Cu2AgAu4 in Pbam by r²SCAN → V/N 17 Å³ per atom
Am2CCl2N2 in C2/m by r²SCAN → V/N 20 Å³ per atom
Cl6H2V in C2 by r²SCAN+U+rVV10 → V/N 24 Å³ per atom
Cl6MnRbSe in P1 by r²SCAN+U+rVV10 → V/N 29 Å³ per atom
Ba6OS2Se3 in C2/m by r²SCAN+rVV10 → V/N 32 Å³ per atom
BiS2Ti in R-3m by r²SCAN → V/N 22 Å³ per atom
Ta2S8I in I422 by r²SCAN+rVV10 → V/N 23 Å³ per atom
Y6O5F8 in P21212 by r²SCAN → V/N 13 Å³ per atom
NaTlGeO4 in Pnma by r²SCAN → V/N 14 Å³ per atom
CCoMgRh2 in P4/mmm by r²SCAN → V/N 12 Å³ per atom
C10H6Ag2N10O6 in C2/c by r²SCAN+rVV10 → V/N 11 Å³ per atom
Ho2Na3SbSe6 in C2/m by r²SCAN+rVV10 → V/N 25 Å³ per atom
AsHgKO4 in I-4 by r²SCAN → V/N 19 Å³ per atom
AlC2SnZr4 in P-6m2 by r²SCAN → V/N 18 Å³ per atom
Bi2NbRh2Sc in Pmn21 by r²SCAN → V/N 21 Å³ per atom
C7H7Cl2N in P21/c by r²SCAN+rVV10 → V/N 11 Å³ per atom